Calculated properties

Formula, Space group, System, Method, Remark, Result
monoclinic GeV3O9, C2/c, -, r2SCANh, the magnetic order is undecided, largest atomic moment 0.60 μB; magnetisation 0.06 T; lead of parallel spins over the best other order 1 meV per magnetic atom
Mg2ZnAs2, P3m1, pair: Mg Zn, a learned potential, -, "cost of the cheapest exchange of two atoms by a learned potential, in cells that it relaxed and DFT didn't 0.09 eV; height of the lowest other order in the smallest cells, or in any if it lies clearly below the crystal, by a learned potential, in cells that it relaxed and DFT didn't 92 meV per atom"
rhombohedral GaNdTe2, R-3m, temperature: 300, Boltzmann equation in r2SCAN+rVV10, -, "mean width of the phonons, as a share of their frequency, in r2SCAN with dispersion forces at 300 K 4.0 %; share of the lattice thermal conductivity that is tunnelling between modes at 300 K by the Boltzmann equation in r2SCAN 7.19 %"
tetragonal ZnSc2, I4/mmm, -, vdW-DF3-opt2, -, magnetic moment 0.00 μB per atom
low quartz (SiO2), -, -, time-dependent r2SCAN, -, main peak of electron energy loss by TDDFT 24.0 eV
orthorhombic ZnBaGeSe4(010), Ama2, -, r2SCAN meta-GGA, -, surface energy 0.41 J/m²
orthorhombic AlZnAsS, Pca21, -, r2SCANh, -, formation energy -0.83 eV per atom
tetragonal URh2O6, P42/mnm, -, r2SCAN meta-GGA, -, lattice thermal conductivity in its best direction at 300 K by the Boltzmann equation in r2SCAN 23.45 W/(m K); share of the lattice thermal conductivity in r2SCAN at 300 K that is left in grains of 50 nm 42.2 %
rhombohedral Pd4La3, R-3, -, r2SCAN meta-GGA, -, bulk modulus 77 GPa
PtAu7, Fm-3m, -, r2SCAN meta-GGA, -, bulk modulus 168 GPa
InTa2Se4, Imm2, -, r2SCAN meta-GGA, -, formation energy -0.83 eV per atom
rutile TaO2, P42/mnm, -, r2SCAN meta-GGA, -, magnetic moment 0.00 μB per atom